| Crystal | Symmetry | System | Theory | Remark | Result |
|---|---|---|---|---|---|
| Hf-Fe-Al compound HfFe2Al | No. 123 | P4/mmm order with 33% unlike pairs | TM | - | density of states within about 0.4 eV of the Fermi energy 1.163 states/eV per atom; highest spin moment of any atom 0.200 μB |
| URuB4 (uranium ruthenium boride) | No. 65 | - | r2SCAN+rVV10 | - | density of states within about 0.4 eV of the Fermi energy 0.817 states/eV per atom |
| HfNi3PdSb4Zr2 | No. 6 | on the lattice of HfZr2PdNi3As4 | LDA | - | density of states within about 0.4 eV of the Fermi energy 0.413 states/eV per atom |
| Hf-Ta-Rh-Zn compound HfTa2Rh3Zn6 | No. 35 | - | r2SCAN | - | density of states within about 0.4 eV of the Fermi energy 0.450 states/eV per atom |
| Ta4W3Ru | Pmmm | - | PBEsol | - | density of states within about 0.4 eV of the Fermi energy 0.504 states/eV per atom |
| TiCo6Ge6 (titanium cobalt germanide) | No. 191 | -2.25% uniaxial strain along [0001] | OFR2 | - | density of states within about 0.4 eV of the Fermi energy 0.671 states/eV per atom |
| Fe-Co-Ni compound FeCo4Ni8 | No. 12 | at 8 GPa | r2SCAN | doubtful: the average over energy may be far from the value at the Fermi level itself, and can even change the other way | density of states within about 0.4 eV of the Fermi energy 0.861 states/eV per atom |
| MoPdTe4 (molybdenum palladium telluride) | No. 14 | - | HSE06 | - | density of states within about 0.4 eV of the Fermi energy 0.451 states/eV per atom |
| Ga2NSb | No. 156 | - | PBEsol | - | density of states within about 0.4 eV of the Fermi energy 0.296 states/eV per atom |
| Mg-La-Au-Ag compound Mg4La2AuAg | No. 38 | Amm2 order with 44% unlike pairs | r2SCAN | - | density of states within about 0.4 eV of the Fermi energy 0.597 states/eV per atom; ΔE relative to the Amm2 ordered structure (67% unlike pairs) -1.155 meV per atom |
| Sc-Cr-Ni compound Sc2CrNi9 | No. 123 | +1.5% uniaxial strain along [001] | WC | - | density of states within about 0.4 eV of the Fermi energy 0.860 states/eV per atom; spin polarisation in the vicinity of the Fermi level 31.28 %; highest spin moment of any atom 1.143 μB |
| Pb3CGe2 | P-4m2 | - | r2SCAN | - | density of states within about 0.4 eV of the Fermi energy 0.236 states/eV per atom |
| Ni-Bi-In compound Ni5BiIn9 | No. 157 | - | r2SCAN | - | density of states within about 0.4 eV of the Fermi energy 0.418 states/eV per atom |
| Lu6N2O3 | No. 12 | -1.5% biaxial strain in the (100) plane | PBEsol | - | density of states within about 0.4 eV of the Fermi energy 0.311 states/eV per atom; strain energy per atom 6.274 meV per atom; average in-plane stress (σ_xx + σ_yy)/2 (tensile > 0) -4.867 GPa |
| U-Rh-Cd compound U2RhCd8 | No. 123 | - | OFR2 | - | density of states within about 0.4 eV of the Fermi energy 1.028 states/eV per atom |
| Sr3FeBi2O9 (strontium iron bismuth oxide) | No. 164 | - | r2SCAN | - | density of states within about 0.4 eV of the Fermi energy 0.074 states/eV per atom; spin polarisation in the vicinity of the Fermi level -28.31 %; highest spin moment of any atom 3.864 μB |
| W-Nb compound WNb10 | No. 12 | - | PBEsol | - | density of states within about 0.4 eV of the Fermi energy 1.271 states/eV per atom |
| Ti10B5CSi4 | Pm | - | vdW-DF-C09 | - | density of states within about 0.4 eV of the Fermi energy 0.491 states/eV per atom |
| Nb-W-Os compound NbWOs6 | No. 164 | - | PBEsol | - | density of states within about 0.4 eV of the Fermi energy 0.902 states/eV per atom |
| ordered La4AsSbSe0.5S1.5 | No. 12 | - | SG4 | - | density of states within about 0.4 eV of the Fermi energy 0.439 states/eV per atom |
| AlAs4In6N3 | No. 160 | - | mBEEF | - | density of states within about 0.4 eV of the Fermi energy 0.309 states/eV per atom |
| RhIn2 | Pnma | - | r2SCAN+D3(BJ)-ATM | - | density of states within about 0.4 eV of the Fermi energy 0.340 states/eV per atom; relative energy vs. the Fm-3m polymorph -12.12 meV per atom |
| Sr2Cu2O5 (strontium copper oxide) | No. 55 | -3% uniaxial strain along [001], other dimensions held | AM05 | - | density of states within about 0.4 eV of the Fermi energy 0.512 states/eV per atom |
| ordered TaWS3.5Te0.5 | No. 156 | - | r2SCAN+D3(BJ) | - | density of states within about 0.4 eV of the Fermi energy 0.400 states/eV per atom |